compound & system & theory & remark & result \\
\hline
polar orthorhombic ZrO2 (space group 29) with cation-site Sc at 6.25% and compensating O vacancies on 1.56% of the O sublattice & (001) film at -3% biaxial strain, one quasi-random Zr30Sc2O63 cell & r2SCAN+rVV10 & - & volume per cation 32.56 Å3; average anion off-centring along the polar direction, relative to the fluorite sites 0.294 angstrom; mean biaxial stress (tension positive) -14.8 GPa \\
In-Ga-Zn oxide (amorphous, 5:1:6 metal atomic ratio) & O atom (neighbours Zn at 1.95 Å (which has 4 O), In at 2.10 Å (4 O), In at 2.14 Å (5 O); 2.85 Å from the defect) at an O vacancy (charge +1; the missing O was bonded to 3 In and 1 Zn; nearest metals Zn at 1.8 Å, In at 2.3 Å, In at 2.5 Å, In at 2.8 Å and In at 2.9 Å) & HSE06 on r2SCAN geometries & a learned potential made the glass; it may ionize in a larger cell; this form is never the stable one in HSE06 & atomic s spin population ρ_s in the PAW sphere 0.008 electrons; p spin population ρ_p inside the atom's PAW sphere 0.059 electrons \\